At the r²SCAN level, a (111) slab of A15 Mo3Ir shows a γ_surf of 3.05 J/m².
According to r²SCAN, the (100) surface of Ag3PbZn4In(AsO4)6 (C2) (remark: perhaps lowered by a distortion) has a γ_surf of 0.90 J/m².
According to r²SCAN, a (021) slab of GeSiB5 (P21/c, no. 14) has a γ_surf of 2.44 J/m².
According to r2SCAN+rVV10, a (001) slab of Mg2Cd5Sb2Te4 (C2/c, no. 15) (remark: perhaps lowered by a distortion) has a γ_surf of 0.45 J/m².
According to r2SCAN+rVV10, a (211) slab of ordered Ga0.5Al0.5Sb (I-42d, no. 122) has a γ_surf of 0.79 J/m².
At the r2SCAN+rVV10 level, the (0001) surface of Ti2Te3S (P-3m1) shows a γ_surf of 0.16 J/m².
At the r²SCAN level, the (110) surface of LiMgPtAl (F-43m) shows a γ_surf of 1.20 J/m².
According to r²SCAN, a (11-20) slab of BiSiBO5 (P31, no. 144) (remark: may be polar) has a γ_surf of 0.70 J/m².
According to r²SCAN, a (231) slab of Ni4Si (I4/m, no. 87) (no spin) has a γ_surf of 2.23 J/m².
At the r²SCAN level, a (11-20) slab of LiIrPd3Zn3 (R-3m, no. 166) shows a γ_surf of 1.61 J/m².
At the r²SCAN level, a (130) slab of Ti2O3 (Immm, no. 71) shows a γ_surf of 0.95 J/m².
According to GGA-PBEsol, a (001) slab of Zr2PdPt6Au (C2/m, no. 12) has a γ_surf of 1.30 J/m².
According to r²SCAN, a (001) slab of Ru4Zn2Si3 (I4/mmm, no. 139) has a γ_surf of 0.97 J/m².
At the r²SCAN level, a (0001) slab of Hf4Zr8C8S5 (P-6m2, no. 187) shows a γ_surf of 0.85 J/m².
According to r²SCAN, a (11-20) slab of GaTaN2 (R3m, no. 160) has a γ_surf of 1.14 J/m².
According to r²SCAN, a (210) slab of MnAs2 (Pnnm, no. 58) has a γ_surf of 1.19 J/m².
At the r²SCAN level, a (510) slab of Al2TiO5 (Cc, no. 9) (remark: may be polar) shows a γ_surf of 1.73 J/m².
At the r2SCAN+rVV10 level, the (011) surface of K2PbSnCl6 (P21/c) (remark: perhaps lowered by a distortion) shows a γ_surf of 0.26 J/m².
According to r2SCAN+rVV10, the (20-21) surface of MoB4 (P63/mmc) has a γ_surf of 3.24 J/m².
At the GGA-PBEsol level, a (111) slab of MoBe2 (Fd-3m, no. 227) shows a γ_surf of 3.12 J/m².
According to r2SCAN+rVV10, a (101) slab of InBF4 (Pnma, no. 62) (remark: perhaps lowered by a distortion) has a γ_surf of 0.16 J/m².
At the r²SCAN level, the (103) surface of Ti2Mo2Ru (I4/mmm) shows a γ_surf of 3.03 J/m².
According to r²SCAN, the (10-3) surface of Hf3BN (P21/m) has a γ_surf of 2.27 J/m².
According to r²SCAN, the (001) surface of Ba2RhPdB2N2 (P-4m2) has a γ_surf of 0.37 J/m².